WNi$_{6}$Al(113) surface (P4/mmm), non-spin-polarized by r2SCAN meta-GGA → work function φ 4.8 eV